DFT results

| Formula | Space group | System | Functional | Remark | Result |
|---|---|---|---|---|---|
| KRbH<sub>2</sub>S<sub>2</sub>O<sub>6</sub> | No. 1 | +1.5% uniaxial strain parallel to [001] | DFT-PBEsol | - | strain energy per atom 0.124 meV/atom; uniaxial stress σ (positive in tension) 0.361 GPa |
| AlGa<sub>4</sub>BAs<sub>6</sub> | No. 156 | biaxially strained by -2% in the (11-20) plane | SevenNet-0 (machine-learned potential) | - | strain energy per atom 6.406 meV/atom; avg. in-plane stress (+ = tension) -2.402 GPa |
| Ti<sub>10</sub>ON | No. 2 | +1% uniaxial strain parallel to [001] | PET-OMat-S (machine-learned potential) | - | strain energy per atom 0.825 meV/atom; uniaxial stress σ (positive in tension) 1.767 GPa |
| Ni<sub>2</sub>NpGe<sub>2</sub> | No. 123 | +1.5% axial strain along [001] at fixed cross-section | DFT-PBEsol | doubtful: the reference from which the result counts may be unsound | strain energy per atom 1.018 meV/atom |
| chalcopyrite CuGaS2 | I-42d | -3% uniaxial strain along [110] | CHGNet 0.3.0 (machine-learned potential) | - | strain energy per atom 1.691 meV/atom; uniaxial stress σ (positive in tension) -0.958 GPa |
| AlPtSr<sub>2</sub> | No. 160 | (0001) in-plane biaxial strain of +2.4%, no out-of-plane cell relaxation | PET-OMat-S (machine-learned potential) | - | strain energy per atom 12.01 meV/atom; avg. in-plane stress (+ = tension) 1.735 GPa |
| Ge<sub>5</sub>Se<sub>7</sub> | No. 12 | +3% uniaxial strain parallel to [100] | SevenNet-0 (machine-learned potential) | - | strain energy per atom 1.826 meV/atom; uniaxial stress σ (positive in tension) 0.611 GPa |
| beta-CdUO<sub>4</sub> | - | +1.6% uniaxial strain parallel to [001] | BEEF-vdW | - | strain energy per atom 2.559 meV/atom; uniaxial stress σ (positive in tension) 3.425 GPa |
| AlIn<sub>3</sub>N<sub>3</sub>As | No. 6 | biaxially strained by -2.4% in the (100) plane | DFT-r2SCAN | - | strain energy per atom 15.25 meV/atom; avg. in-plane stress (+ = tension) -6.055 GPa |
| Zn<sub>3</sub>Hg<sub>3</sub>Se<sub>4</sub>Te<sub>2</sub> | No. 156 | biaxially strained by +2% in the (0001) plane | DFT-r2SCAN | - | strain energy per atom 5.850 meV/atom; avg. in-plane stress (+ = tension) 1.687 GPa |
| Mn3AuN | P-4m2 | -3% biaxial strain in the (110) plane | MACE-MPA-0 (machine-learned potential) | doubtful | strain energy per atom 18.89 meV/atom; avg. in-plane stress (+ = tension) -8.284 GPa |
| CuAg<sub>8</sub> | No. 12 | (100) in-plane biaxial strain of +4.5%, no out-of-plane cell relaxation | PET-OMat-S (machine-learned potential) | - | strain energy per atom 36.82 meV/atom; avg. in-plane stress (+ = tension) 6.701 GPa |
| W<sub>4</sub>S<sub>4</sub>Te<sub>3</sub>Se | No. 8 | -0.8% uniaxial strain parallel to [010] | rev-vdW-DF2 | - | strain energy per atom 0.839 meV/atom; uniaxial stress σ (positive in tension) -1.545 GPa |
| Pt<sub>7</sub>Ti | No. 139 | biaxially strained by -0.5% in the (001) plane | EAM (force field) | - | strain energy per atom 0.474 meV/atom; avg. in-plane stress (+ = tension) -1.014 GPa |
| Fe<sub>2</sub>TiSr<sub>3</sub>O<sub>9</sub> | No. 123 | -0.8% uniaxial strain parallel to [110] | PET-OMat-S (machine-learned potential) | - | strain energy per atom 0.536 meV/atom; uniaxial stress σ (positive in tension) -1.823 GPa |
| Ag<sub>2</sub>Sr<sub>2</sub>PSb | No. 187 | (10-10) in-plane biaxial strain of +4.5%, no out-of-plane cell relaxation | PET-OMAD-S (machine-learned potential) | - | strain energy per atom 33.21 meV/atom; avg. in-plane stress (+ = tension) 4.250 GPa |